Simulation summary

Q: What does optB88-vdW//rev-vdW-DF2 give for the reaction Mo(OH)* → Mo* + OH* on Mo/N-terminated β-Mo2N(001) (remark: the same calculation in rev-vdW-DF2 missed its lab check)?
A: The activation barrier from the adsorbed reactant is 0.90 eV.

Q: What does r²SCAN give for Ge on Si's site at the 90° Shockley partial in Si (Fd-3m) (Burgers vector 1/6⟨112⟩, line along ⟨110⟩, glide plane (111), core structure: glide set, with the double-period reconstruction, one defect per 15.4 Å of line)?
A: The distance from Ge to its nearest atom (in the bulk, charge 0) is 2.39 Å, the Löwdin charge of Ge (in the bulk, charge 0) is -0.08 e and the relaxation volume (in the bulk, charge 0) is 2.2 Å³.

Task: estimate the GGA-PBEsol result for Ga on Al's site in θ-CuAl2 (I4/mcm) (remark: not checked against measurements).
Answer: change in formation energy at a hydrostatic volume change of -1.5% 4 meV, change in formation energy at a hydrostatic volume change of +1.5% -4 meV, change in formation energy at -2% biaxial strain in the (001) plane 5 meV, change in formation energy at +2% biaxial strain in the (001) plane -4 meV, change in formation energy at -1% strain under uniaxial stress along [100] 1 meV and change in formation energy at +1% strain under uniaxial stress along [100] -1 meV

Task: estimate the LDA on PBEsol geometries result for H atoms randomly occupying interstitial sites in NiSi (Pnma) (3.1 per 100 lattice sites).
Answer: density of states at the Fermi level 0.27 states/(eV atom)

Task: estimate the r²SCAN result for Si segregated at the Σ5 (210)[001] symmetric tilt grain boundary in bcc W (substituting for W 1.0 Å from the boundary plane, one solute atom per 0.90 nm²) (remark: this method missed its lab check).
Answer: segregation energy from a substitutional site in bulk W (negative if bound) -0.88 eV

Q: What does rev-vdW-DF2 give for Al(CH3CH(CH2)CH3) adsorbate on RhAl(110) with mixed Al/Rh termination?
A: The net Bader charge on the adsorbate is 1.05 e, the work function change on adsorption (one adsorbate per 1.01 nm²) is -0.45 eV and the highest harmonic wavenumber of the adsorbate is 3001 cm-1.

Q: What does transition-state theory on rev-vdW-DF2//r²SCAN+rVV10 give for the reaction C6H4N3* + H* → benzotriazole at a full inhibitor layer of benzotriazole (bound by benzotriazole + OH* → C6H4N3* + H2O; 3.6 per nm²) on amorphous Al2O3 with 7.2 OH/nm² (1.11 nm² cell) (remark: r2SCAN+rVV10 missed its lab check on layers' densities and losses; one patch of a glass that a learned potential made; other bonds change too; the slab has a lower form)?
A: The log10 of the reverse rate constant in s⁻¹ (250 °C) is 11.8, the Arrhenius activation energy of desorption of the gaseous product (250 °C) is 1.35 eV and the log10 of the rate constant of desorption of the gaseous product in s⁻¹ (250 °C) is 4.7.

Task: estimate the optB88-vdW//rev-vdW-DF2 result for the reaction CH3C(CH2)NC(CH3)NC(CH3)CH3* → CH3C(CH2)NC(CH3)NC(CH2)CH3* + H* on Ni-terminated δ-Ni2Si(100) (axes b < a < c) (remark: not checked against measurements).
Answer: reaction energy (each species adsorbed separately) -0.19 eV

Q: What does PBE0-D3(BJ)//ωB97X-D3(BJ) give for the gas-phase dissociation TiCpCl → TiCl + Cp (remark: not checked against measurements)?
A: The bond dissociation energy at 0 K is 4.52 eV.

Q: What does PBEsol on r²SCAN+rVV10 geometries give for La in place of Zr at the 180° domain wall on (010) in polar orthorhombic (Pca21) ZrO2 (with the tetragonal pattern reversed and the polar layers in register, which is locally Pbca, charge -1, defect at (0, 0, 0) of the non-polar parent's cell, one defect per 54 Å² of wall) (remark: not checked against measurements; uncorrected for its images' field, which can attract the wall)?
A: The binding energy to the wall (positive if they attract) is 0.073 eV and the size of its energy difference between the two domains is 0.000 eV.

Q: What does PBE0-D3(BJ)//ωB97X-D3(BJ) give for the gas-phase dissociative ionization e⁻ + Si(O)Me → SiO + CH3⁺ + 2 e⁻ (remark: not checked against measurements)?
A: The thermochemical threshold energy at 0 K is 11.13 eV.

Task: estimate the PBEsol + Boltzmann transport with a constant relaxation time result for ZrNi2Al5 (I4/mmm) (r2SCAN structure) (remark: the same calculation in r2SCAN missed its lab check on Hall coefficients for a constant mean free path; so anisotropic that a polycrystal's value can lie far from the mean).
Answer: ordinary weak-field Hall coefficient at 295 K (negative if electron-like) (field along a) 1.61 ×10⁻¹⁰ m³/C, ordinary weak-field Hall coefficient at 295 K (negative if electron-like) (field along c) -0.168 ×10⁻¹⁰ m³/C and ordinary weak-field Hall coefficient at 295 K (negative if electron-like) (averaged over directions) 1.01 ×10⁻¹⁰ m³/C

Q: What does rev-vdW-DF2//r²SCAN+rVV10 give for the reaction In(C2H5)2* + F* + Zn(C2H5)2(g) → In(C2H5)3* + ZnF(C2H5)(g) at a top In atom (originally bonded to 6 F) on InF3(01-12) (1.17 nm² cell) (remark: not checked against measurements; a ligand is more a radical than an anion; a state may be metastable; electrons also move or pair; its electronic state is in doubt)?
A: The reaction energy of the ligand's uptake is 1.57 eV.

Task: estimate the r²SCAN result for the Cl-F complex formed by replacing two Cu atoms with one Cl and one F in Cu (Fm-3m) (108-site supercell, 4.86 Å apart, on lattice sites 4.37 Å apart, sharing no host neighbours).
Answer: shortest F-Cu distance 2.17 Å and displacement of F off the lattice site 0.51 Å

Task: estimate the optB88-vdW//rev-vdW-DF2 result for adsorbed HCN on Rh(111) (remark: the same calculation in rev-vdW-DF2 missed its lab check).
Answer: adsorption energy (negative if bound) -1.42 eV and formation energy (against CH4(g), NH3(g) and H2(g)) 1.68 eV

Task: estimate the r²SCAN result for LiNbO3 (R3c) (LiNbO3-type structure, in shear on (11-20) along [1-100], other stresses relaxed).
Answer: distance between the Nb-O neighbours that the load stretches most (at 15.8% shear strain) 2.524 Å, distance between the Nb-O neighbours that the load stretches most (at 17.5% shear strain) 2.615 Å, distance between the Nb-O neighbours that the load stretches most (at 19.2% shear strain) 2.745 Å and distance between the Nb-O neighbours that the load stretches most (at 21% shear strain) 3.017 Å

Task: estimate the r²SCAN result for an O atom (bonded to 2 In and 2 Zn; 2.84 Å from the defect) at interstitial H (charge -1; as H on metal; nearest metals Zn at 1.7 Å, Zn at 1.7 Å, Zn at 2.9 Å, Ga at 3.0 Å and Zn at 3.3 Å) in amorphous In-Ga-Zn oxide (In:Ga:Zn = 1:3:6) (remark: not checked against measurements; a learned potential made the glass; usually not the lowest form at this charge; includes a lasting rearrangement of the glass; without the cell's charged background, about 0.2 eV higher per unit of positive charge; with the core hole its sign may differ).
Answer: initial-state O 1s binding-energy shift (relative to its element's mean in the defect-free film) 0.03 eV and initial-state O 1s binding-energy shift (relative to the same atom without the defect) 0.26 eV

Task: estimate the HSE06 on r²SCAN geometries result for a Ga atom (bonded to 5 O; 3.68 Å from the defect) at an O vacancy holding two H (charge 0; as two H on metals; the missing O was bonded to 3 Zn; nearest metals Zn at 1.6 Å, Zn at 2.1 Å, Zn at 2.3 Å, Zn at 3.1 Å and In at 3.7 Å) in amorphous InGaZnO4 (cooled at 270 K/ps) (remark: such values missed their lab check; a learned potential made the glass).
Answer: quadrupole coupling C_Q of ⁷¹Ga 25.9 MHz

Task: estimate the r²SCAN+rVV10 result for the Ruddlesden–Popper (RP) compound Ca2ZrO4 ((001) film at -2% biaxial strain, space group Pbca) (remark: not checked against measurements).
Answer: share of O in the valence band edge 0.94, share of Ca in the valence band edge 0.05, share of Zr in the conduction band edge 0.75, share of Ca in the conduction band edge 0.18 and share of O in the conduction band edge 0.07

Q: What does B3LYP-D4/C-PCM give for the first transition state in the aqueous cleavage of the Sn-N bond of Sn(OH)3-NHSn(OH)3 (a cluster model of the oxidised surface of a nitride of Sn) by HF2⁻ (3 further explicit waters, etchant at 1 mol/L, a path on which the metal first binds the new group; at this point: Sn-F forms and H transfer)?
A: The Sn-N distance (bond to the leaving group) is 2.215 Å, the magnitude of the imaginary frequency is 76 cm-1, the Sn-F distance (forming bond) is 2.436 Å and the angle between the forming bond and the bond to the leaving group is 111 degrees.

Q: What does HSE give for nitrogen substituting for oxygen in amorphous indium gallium zinc oxide (In:Ga:Zn = 1:2:1) (at an O site originally bonded to Ga at 1.88 Å, Ga at 1.93 Å, Ga at 1.98 Å) (remark: a learned potential made the glass; not checked against measurements, and a related check on crystals missed; a single hole may be bound too weakly; one site in one model; includes a lasting rearrangement of the glass)?
A: The effective correlation energy U is -0.59 eV.

Task: estimate the r²SCAN result for N on O's site next to a vacancy of O in HfZrO4 (Pc) (polar orthorhombic phase, Hf and Zr in alternate (001) planes, charge +3, at a 3-fold site of O, C1 symmetry, local vibrational mode: the only one, mainly a stretch of O-N) (remark: its lab check passed, but had no case like this; may lie within the host's longitudinal optical band).
Answer: harmonic wavenumber 830 cm-1, harmonic wavenumber (¹⁵N in place of ¹⁴N at the defect's N) 816 cm-1 and harmonic wavenumber (¹⁸O in place of ¹⁶O at an O 1.51 Å from the defect's N) 813 cm-1

Task: estimate the r²SCAN+rVV10 result for a surface O atom (bonded to Si, and to Mg of the adsorbate; 0.3 Å below the adsorbate-free surface's top heavy atom) beside the adsorbed product of the step O-Mg(C5H5)* + H2O → O-Mg(OH)* + CpH (earlier: MgCp2 binds at O-H and loses Cp as CpH) on (101) face of alpha-cristobalite SiO2 carrying 4.9 hydroxyls per square nanometre as single silanols (coverage 0.61 per nm²) (remark: the product may have lower forms).
Answer: bond length O-Si 1.57 Å and bond length O-Mg (to the adsorbate) 1.85 Å

Q: What does TASK on r²SCAN geometries give for heavily molybdenum-doped β-Ga2O3 (C2/m) with dopants occupying 4.17% of the gallium sites (1.6×10²¹ atoms/cm³) (periodic array of neutral dopants, site beside 6 O, at the undoped r2SCAN lattice, no spin-orbit coupling) (remark: not checked against measurements)?
A: The shift of the valence band edge on doping (aligned at the host's cores) is -0.036 eV, the spectral weight kept by the valence band edge is 98 %, the share of the valence band edge on Mo is 0.1 %, the spin splitting of the valence band edge (minority minus majority) is 0.013 eV, the shift of the conduction band edge on doping (aligned at the host's cores) is 0.124 eV and the spectral weight kept by the conduction band edge is 96 %.